First-principles data

Formula, Symmetry, Case, Theory, Remark, Result
4H-SiC, P6₃mc, "Nᵢ–P(Si) center, 4H polytype, charge 0, on the Si site with 4 C at 1.89 to 1.90 Å, atom: P with 1 N at 1.57 Å and 3 C at 1.79 to 1.81 Å, part of the defect", r2SCAN ΔSCF, "such values missed their lab check, which had only other elements", ΔEB(P 2p) relative to P_Si (q = +1) -0.84 eV; initial-state P 2p binding-energy shift with respect to the P_Si defect with charge +1 -0.90 eV; core-hole screening contribution to the P 2p binding-energy shift with respect to substitutional P_Si with charge +1 0.06 eV
the gas-phase ion-pair formation e⁻ + ZnCl(OEt) → Zn(OEt)⁺ + Cl⁻ + e⁻, -, -, PBE0-D3(BJ)//ωB97X-D3(BJ), not checked against measurements, 0 K thermochemical threshold energy 9.06 eV
a-Al₂O₃/a-InGa₃Zn₂O₈ stack, -, Al atom (bonded to 4 O at 1.75 to 1.78 Å; 4.2 Å into the amorphous Al2O3 from the interface) in a stack, r2SCAN ΔSCF on HSE06 geometries, atoms' shifts narrowly missed their lab check; one small model of the interface; the frozen core made Al's shifts 12% off in test molecules, ΔBE(Al 2p) vs. the amorphous Al₂O₃ interior mean -0.42 eV
tetragonal (P42/nmc) HfO2 with Ca on 6.25% of the cation sites and compensating vacancies on 3.12% of the O sites, -, "clamped to the polar phase's (111) plane at 0% biaxial strain, in its own lowest orientation, one quasi-random Hf30Ca2O62 cell", r2SCAN+rVV10, "the tetragonal cell is distorted, and is tetragonal only on average", Ca effective coordination number 6.9; mean bond distance of Ca to its bonded neighbours 2.385 Å; Hf effective coordination number 6.7; mean bond distance of Hf to its bonded neighbours 2.135 Å; O effective coordination number 3.4; mean bond distance of O to its bonded neighbours 2.142 Å
decomposition of surface-bound Cu(CH₃C(O)CHC(CH₂)O)(acac) to adsorbed copper mono(acetylacetonate) and adsorbed CH₃C(O)CHC(CH₂)O on the copper (111) surface, -, acac: acetylacetonate, rev-vdW-DF2, this method puts whole depositions too far uphill, reaction energy with each species adsorbed separately 0.23 eV
rhodium cluster (n = 4) on a bare MgO(100) substrate, -, lowest-energy structure lying parallel to the surface, r2SCAN+rVV10, -, shortest Rh-Rh bond length in the cluster 2.51 Å; minimum distance to surface O atoms 2.19 Å; Q_Bader of the cluster -0.61 e; cluster net spin magnetic moment from Hirshfeld analysis 5.6 μB; cluster–substrate binding energy excluding the relaxation of the detached cluster (positive = bound) 3.77 eV
gaseous PbCl3, -, name: lead trichloride, ωB97M-V//ωB97X-D3(BJ), -, energy change of the cation on relaxation from the neutral geometry -0.87 eV; ΔE for anion relaxation from the neutral equilibrium structure -0.61 eV
bare Co(0001) slab, -, "MoO2Cl2 adsorbed on a full inhibitor layer of acetic acid (bound by AcOH → C2H3O2* + ½ H2; 6.8 per nm²), less one molecule per cell,, slab cell with a surface area of 1.47 nm²", transition-state theory on optB88-vdW//r2SCAN+rVV10, "not checked against measurements; the inhibitors move aside, over an unknown barrier; with estimated vibrations", "Arrhenius Ea for molecular desorption at 400 °C 1.26 eV; log10[k_des,mol (s⁻¹)] at 250 °C 5.1; log10[k_des,mol (s⁻¹)] at 400 °C 7.8; log10[k_des,mol (s⁻¹)] at 550 °C 9.5"
"Ca+Hf co-substituted rocksalt AlN (cation-site fractions: 4.17% Ca, 4.17% Hf)", -, "σ = 0, single SQS configuration, Al₄₄Ca₂Hf₂N₄₈", DFT-LDA, the same calculation in r2SCAN+rVV10 missed its lab check, total energy relative to the wurtzite structure 186.9 meV per formula unit
gas-phase reaction SiH2(NEt2)2 → SiH3(NEt2) + EtN=CHMe, -, -, ωB97M(2)//PBE0-D3(BJ), not checked against measurements, ΔH_rxn at 298 K 142.1 kJ/mol
S in place of one Ta atom 4.2 Å below the Si-terminated TaSi2(10-12) surface, -, S relaxes off the site, r2SCAN+rVV10 on rescaled rev-vdW-DF2 geometries, the same calculation in rev-vdW-DF2 missed its lab check on pure metals, "S-for-Ta substitutional energy with μ(S) = E(H₂S, gas) − E(H₂, gas) and μ(Ta) = E(solid Ta) per atom 4.43 eV"
the gas-phase dissociative electron attachment e⁻ + Ru(C4H6)(CO)2 → Ru(C4H6)(CO)⁻ + CO, -, ligand: butadiene, PBE0-D3(BJ)//ωB97X-D3(BJ), not checked against measurements, 0 K thermochemical threshold energy 1.06 eV
AlRh, Pm3̄m, "freestanding 1.8 nm thick membrane with (111) surface orientation, made, thickness 21 atomic layers, two Al-terminated surfaces, T = 300 K, I ∥ [101̄]", RPBE on rescaled r2SCAN geometries, not checked against measurements, G_ball/W (ΔEF = -0.2 eV) 9.73 G₀/nm; G_ball/W (ΔEF = -0.1 eV) 10.4 G₀/nm; G_ball/W (ΔEF = +0.1 eV) 10.1 G₀/nm; G_ball/W (ΔEF = +0.2 eV) 8.97 G₀/nm
amorphous InGaO_x (In/Ga = 3/1), -, "O atom (bonded to 3 In and 1 Ga; 3.27 Å from the defect) at interstitial H (charge +1; as a hydroxyl; nearest metals In at 2.6 Å, In at 2.6 Å, Ga at 2.8 Å, In at 2.8 Å and In at 3.2 Å)", HSE06 on r2SCAN geometries, such values missed their lab check; a learned potential made the glass; includes a lasting rearrangement of the glass, C_Q(¹⁷O) -2.13 MHz
near-interface Si dangling bond with two C and one N back-bonds at nitrided SiO₂ on 4H-SiC(112̄0), -, "0.6 Å into the 4H-SiC from interface 1, total charge 0, reaction: Si• + H2O → Si-OH + H", RPBE, one path at one site in one model; an end point may not be fully relaxed; the path dips below its end; not checked against measurements, energy of reaction (final minus initial state) 0.15 eV
gas-phase reaction Ti(iPr)(NMe2)3 → TiH(NMe2)3 + propene, -, -, r2SCAN-D4//PBE0-D3(BJ), not checked against measurements, single-step barrier height in enthalpy at 298 K 139.9 kJ/mol
N₂ adsorbed on a bare anatase TiO₂(101) slab, -, "molecular adsorption, coverage 0.86 nm⁻²", r2SCAN+rVV10, -, E_ads (negative for stable adsorption) -0.34 eV
the gas-phase dissociation InPhCl2⁺ → InPhCl⁺ + Cl, -, -, ωB97M-V//ωB97X-D3(BJ), not checked against measurements, 0 K dissociation energy 1.48 eV
gas-phase reaction GeH3I → GeH3 + I, -, -, a collision-limit estimate on PBE0-D3(BJ), not checked against measurements, log10 of an upper bound on the high-pressure rate constant in s⁻¹ at 200 °C -14.0; log10 of an upper bound on the high-pressure rate constant in s⁻¹ at 300 °C -8.7; log10 of an upper bound on the high-pressure rate constant in s⁻¹ at 400 °C -5.0
wet-etch reaction in which aqueous OH⁻ breaks the Ge-Ge bond of germanium modeled as a Ge(OH)₃-GeH₃ cluster, -, "3 additional explicit water molecules, 1 M etchant, associative mechanism", ωB97M-V/SMD//B3LYP-D4, this method missed its lab check; ωB97M-V's barriers for Ge and SiGe are far above those from measured etch rates, in vacuo electronic energy contribution to the free energy of activation at 25 °C -94.5 kJ/mol; continuum solvation term of the activation Gibbs energy ΔG‡ at 25 °C 108.5 kJ/mol; zero-point energy contribution to the Gibbs free energy of activation at 25 °C 3.0 kJ/mol; thermal enthalpy component of the free energy barrier at 25 °C -5.1 kJ/mol; activation entropy term −TΔS‡ at 25 °C 65.5 kJ/mol
isolated system of one neutral carbon atom and one neutral neon atom, -, "lowest-energy state found, zero impact parameter, as a function of c.m. collision energy", scalar-relativistic LDA, not checked against measurements, minimum internuclear distance at a collision energy of 1 eV 1.504 Å; minimum internuclear distance at a collision energy of 3 eV 1.268 Å; minimum internuclear distance at a collision energy of 10 eV 1.005 Å; minimum internuclear distance at a collision energy of 30 eV 0.796 Å; minimum internuclear distance at a collision energy of 100 eV 0.591 Å; minimum internuclear distance at a collision energy of 300 eV 0.4181 Å
"a-Si₃N₄ (F: 4.3 nm⁻², NH: 4.3 nm⁻²)", -, "MoF6 adsorbed, surface cell area 1.16 nm², p = 10 Pa", transition-state theory on rev-vdW-DF2//r2SCAN+rVV10, not checked against measurements; one patch of a glass that a learned potential made; the slab has a lower form, "lg θeq for molecular adsorption at 250 °C, with no reactions considered -11.5"
MgCp2 adsorbed on amorphous InGaZnO4 with 6.9 OH per nm², -, "molecular adsorption, coverage 0.86 nm⁻²", RPBE-D3//r2SCAN+rVV10, "not checked against measurements; partly dissociated, with a bond stretched by over 18%; one small patch, and a learned potential made the glass; the surface is metastable, as it has a lower form; a bond of the surface opens", E_ads (negative for stable adsorption) -1.93 eV
aqueous oxidation of the Si-C bond of SiF3-CH3 (a cluster model of a low-k organosilicate) by HO2⁻, -, "3 additional explicit water molecules, 1 M etchant, stepwise oxidation", ωB97M-V/SMD//B3LYP-D4, "this method missed its lab check; probably too high, as this functional overestimates saddles with a long O-O bond", "electronic energy of the second transition state relative to the separated reactants (Si-O forms, C-O forms, Si-C breaks, O-O breaks and H transfer) 51.5 kJ/mol"